Simulation summary

When YInW2N6 in R3 is calculated with r2SCAN, the enthalpy of formation is -0.7 eV/atom.

We ran r2SCAN+rVV10 on K2V2S5 in C2/c and found that its largest local moment is 1.01 μB, its Js is 0.11 T, its absolute spin polarisation at the Fermi level is 100 % and its E(lowest non-FM order) − E(FM) is 20 meV per magnetic atom.

When CrNb2O6 in P42/mnm is calculated with a test of r2SCAN+U's magnetic order (no splitting calculated), the HSE06 mean altermagnetic band splitting is 0.000 eV.

We ran PBEsol on a (10-11)-oriented surface of V6CSb2Te2 in R-3m and found that its surface energy σ is 1.0 J/m².